- anatase TiO2 with 4 Al for Ti and 2 O vacancies in 12 formula units, one quasi-random cell, stress-free, space group P1: DD-PBE0 on r²SCAN+rVV10 geometries (remark: not checked against measurements) calculated bandgap energy 5.12 eV
- TiO$_2$ anatase, (001) thin film, in-plane strain 50% of that for lattice matching to LaNiO$_3$, film space group I41/amd: HSE06 on r²SCAN+rVV10 geometries (remark: not checked against measurements) calculated bandgap energy 3.65 eV
- anatase (TiO$_2$)_8 containing 2 substitutional Hf at Ti positions, C2/m, one SQS, σ$_{ij}$ = 0: r²SCAN+rVV10 (remark: not checked against measurements; functionals give different space groups) calculated bandgap energy 2.55 eV
- wurtzite-type AlN with magnesium substituted on 16.7% and silicon on 16.7% of the cation sites, (0001)-oriented film at 0% biaxial strain, single Al$_{32}$Mg$_8$Si$_8$N$_{48}$ special quasirandom structure: HSE06 on r²SCAN+rVV10 geometries (remark: this method missed its lab check) calculated bandgap energy (counting any defect levels) 4.29 eV
- monoclinic (P21/c) ZrO2 with Ca on 3.12% of the cation sites, compensating vacancies on 1.56% of the O sites and uncompensated vacancies on 3.12% of the O sites, stress-free, one quasi-random Zr31CaO61 cell: HSE06 (remark: not checked against measurements; only r2SCAN+rVV10 found the lowest electronic state) calculated bandgap energy (counting any defect levels) 0.90 eV
- polar o-Hf$_{0.5}$Zr$_{0.5}$O$_2$ with 6.25% of the cations replaced by Mg and 3.12% of the O sites left vacant as compensation, zero stress, one Hf$_{15}$Zr$_{15}$Mg$_2$O$_{62}$ special quasirandom structure (SQS): HSE06 (remark: not checked against measurements) calculated bandgap energy (counting any defect levels) 5.41 eV
- P21/c HfO$_2$ co-doped with 6.25% Al and 3.12% Ti on the cation sublattice, charge-compensated by vacancies on 1.56% of O sites, zero stress, one Hf$_{29}$Al$_2$TiO$_{63}$ special quasirandom structure (SQS): HSE06 on r²SCAN+rVV10 geometries (remark: not checked against measurements) calculated bandgap energy (counting any defect levels) 4.92 eV
- ZrO$_2$ with the monoclinic P21/c crystal structure, ε$_{xx}$ = ε$_{yy}$ = +1% referred to the polar phase's (011) plane, this phase's own lowest-energy orientation: HSE06 on r²SCAN+rVV10 geometries (remark: not checked against measurements) calculated bandgap energy 5.34 eV
- B1-phase AlN with B occupying 12.5% of cation sites, zero stress, one Al$_{42}$B$_6$N$_{48}$ special quasirandom structure (SQS): HSE06 on r²SCAN+rVV10 geometries (remark: this method missed its lab check) calculated bandgap energy (counting any defect levels) 4.61 eV
- Ce-substituted Pca2₁ Hf$_{0.5}$Zr$_{0.5}$O$_2$, 6.25% of cation sites, (001)-oriented film at +1% epitaxial strain, biaxial, one Hf$_{15}$Zr$_{15}$Ce$_2$O$_{64}$ special quasirandom structure, uniform switching in which polar layers become spacers and vice versa: HSE06 on r²SCAN+rVV10 geometries calculated bandgap energy (at the transition state) 4.15 eV
- zinc blende GaN with Sc on 58.3% of the cation sites, stress-free, one quasi-random Sc28Ga20N48 cell: PBEsol (remark: the same calculation in HSE06 missed its lab check) calculated bandgap energy (counting any defect levels) 2.66 eV
- polar o-HfO$_2$ with 6.25% of the cations replaced by Sr and 3.12% of the O sites left vacant as compensation, (111)-oriented film at 0% biaxial strain, single Hf$_{30}$Sr$_2$O$_{62}$ special quasirandom structure: PBEsol (remark: not checked against measurements) calculated bandgap energy (counting any defect levels) 3.60 eV